CHCHCHCCH on the Hf/N-terminated (100) surface of HfN / rev-vdW-DF2 (remark: this method missed its lab check; the program warned about an electronic state) / formation energy (reference species: CH4(g), H2(g)): 5.93 eV
CHCHCHCHC on the N/Ti-terminated (100) surface of TiN / RPBE//rev-vdW-DF2 (remark: the same calculation in rev-vdW-DF2 missed its lab check) / formation energy (reference species: CH4(g), H2(g)): 9.15 eV
CHNH2 adsorbed on Si-terminated IrSi(011) (axes b < a < c) / optB88-vdW//rev-vdW-DF2 (remark: the same calculation in rev-vdW-DF2 missed its lab check) / reaction energy to form it from the gases CH4, NH3 and H2: 0.94 eV
SiBrN(CH3)2 adsorbate on NbSi2(10-12), Si-terminated / rev-vdW-DF2 (remark: this method missed its lab check) / ΔEf (references: CH4(g), NH3(g), SiH4(g), HBr(g), H2(g)): -0.84 eV